DFT results

crystal, space group, case, functional, result
Mn2PS6, No. 162, at 600 K, r²SCAN+rVV10, v_median of heat carriers along the axis of largest κ 3.2 km s⁻¹; median τ of heat-carrying phonons along the κ_max direction 6.9 ps
CsGdHgSe3, No. 63, at 300 K, r²SCAN+rVV10, v_median of heat carriers along the axis of largest κ 1.2 km s⁻¹; median τ of heat-carrying phonons along the κ_max direction 8.6 ps
RbEuSiS4, No. 19, at 600 K, r²SCAN+rVV10, "median vg (heat carriers, lowest-κ direction) 1.2 km s⁻¹; median phonon lifetime (heat-carrying modes, minimum-κ direction) 7.0 ps"
VBr2 (vanadium(II) bromide), No. 164, at 300 K, r²SCAN+U+rVV10, v_median of heat carriers along the axis of largest κ 1.7 km s⁻¹; median τ of heat-carrying phonons along the κ_max direction 15 ps
β-platinum(IV) oxide, -, at 600 K, DFT (r2SCAN), "median vg (heat carriers, lowest-κ direction) 2.5 km s⁻¹; median phonon lifetime (heat-carrying modes, minimum-κ direction) 20 ps"
AlSiAsSe, P3m1, at 600 K, r²SCAN+rVV10, v_median of heat carriers along the axis of largest κ 2.3 km s⁻¹; median τ of heat-carrying phonons along the κ_max direction 18 ps
NaCrF4, No. 14, at 300 K, r²SCAN+U, v_median of heat carriers along the axis of largest κ 2.5 km s⁻¹; median τ of heat-carrying phonons along the κ_max direction 2.1 ps
BiAlO3, No. 148, at 300 K, r²SCAN+rVV10, "median vg (heat carriers, lowest-κ direction) 1.9 km s⁻¹; median phonon lifetime (heat-carrying modes, minimum-κ direction) 140 ps"
SrSbAsO6, No. 149, at 600 K, DFT (r2SCAN), v_median of heat carriers along the axis of largest κ 2.4 km s⁻¹; median τ of heat-carrying phonons along the κ_max direction 5.1 ps
Sc2Se2S, No. 71, at 600 K, DFT (r2SCAN), "median vg (heat carriers, lowest-κ direction) 2.0 km s⁻¹; median phonon lifetime (heat-carrying modes, minimum-κ direction) 14 ps"
InIrSe3, No. 12, at 300 K, DFT (r2SCAN), "median vg (heat carriers, lowest-κ direction) 1.1 km s⁻¹; median phonon lifetime (heat-carrying modes, minimum-κ direction) 59 ps"
ErSCl, No. 59, at 300 K, r²SCAN+rVV10, v_median of heat carriers along the axis of largest κ 1.8 km s⁻¹; median τ of heat-carrying phonons along the κ_max direction 20 ps
Sr6Fe(CN2)2N3, No. 18, at 300 K, DFT (r2SCAN), v_median of heat carriers along the axis of largest κ 1.8 km s⁻¹; median τ of heat-carrying phonons along the κ_max direction 2.9 ps
TiAl3 (titanium trialuminide), No. 139, at 300 K, DFT (r2SCAN), v_median of heat carriers along the axis of largest κ 2.5 km s⁻¹; median τ of heat-carrying phonons along the κ_max direction 10 ps
MgZrN2, No. 62, at 600 K, DFT (r2SCAN), "median vg (heat carriers, lowest-κ direction) 3.0 km s⁻¹; median phonon lifetime (heat-carrying modes, minimum-κ direction) 16 ps"
NiMnO2(OH), No. 36, at 300 K, r²SCAN+U, v_median of heat carriers along the axis of largest κ 3.4 km s⁻¹; median τ of heat-carrying phonons along the κ_max direction 7.7 ps